{"formula": "barite-type SrSO4", "case": "substitutional fluorine on the oxygen site (F_{O}), site 4c at 0.2 0.25 0.54", "xc": "r²SCAN with HSE06 band edges", "unpaired electrons (charge +1)": 0.00, "unpaired electrons (charge 0)": 1, "unpaired electrons (charge -1)": 0.00}
{"formula": "As2S3", "sg": "P-1, No. 2", "xc": "HSE06", "theoretical layer band gap [eV]": 3.26}